DFT results

K4Li2AlGaP4 (No. 23) | HSE06 | theoretical smallest direct gap: 2.615 eV
Ga8Se5S3 (No. 156), +2% isotropic strain within the (0001) plane | PBEsol+D3(BJ) | theoretical smallest direct gap: 0.602 eV
AuNCO (R-3) | B3LYP | theoretical smallest direct gap: 3.344 eV
P4SO6 (No. 14), under an applied pressure of 1 GPa | rVV10 | theoretical smallest direct gap: 3.159 eV
Hg5ZnSe5Te (P3), +3% biaxial strain in the (0001) plane | r2SCAN50 | theoretical smallest direct gap: 2.380 eV
In7NP6 (I-4m2) | r²SCAN | theoretical smallest direct gap: 0.580 eV
Mg2RuH6 (Fm-3m), +1% uniaxial strain along [111] | HSE06 | theoretical smallest direct gap: 4.554 eV | energy difference ΔE with respect to the unstrained lattice: 0.271 meV per atom | longitudinal stress in uniaxial tension (+) or compression (−): 1.346 GPa
K2Au2HfTe4 (No. 21) | HSE06 | theoretical smallest direct gap: 1.566 eV | median ħω of optical transitions: 4.493 eV
Tl6WO12 (No. 148), +6.75% shear, axes [11-20] and [0001] | HSE06 | theoretical smallest direct gap: 1.381 eV | median ħω of optical transitions: 5.760 eV
Mg2V2O7 (No. 12) | r²SCAN | theoretical smallest direct gap: 2.978 eV
SrGe2I6 (No. 12), -2% isotropic strain within the (001) plane | GW (G₀W₀@r2SCAN) | theoretical smallest direct gap: 3.554 eV
ZnGa2SnO6 (No. 146) | TASK | theoretical smallest direct gap: 3.574 eV
BSe (R3m) | HSE06 | theoretical smallest direct gap: 3.988 eV
NaCu2VS4 (No. 111), uniaxial strain ∥ [110]: -1.2% | r²SCAN | theoretical smallest direct gap: 1.308 eV
Li2SrPH (Cmcm) | GGA-PBEsol | theoretical smallest direct gap: 1.611 eV
TlCuTiSe3 (No. 11), constrained to the TlCuTiTe3 lattice | HSE06 | theoretical smallest direct gap: 1.154 eV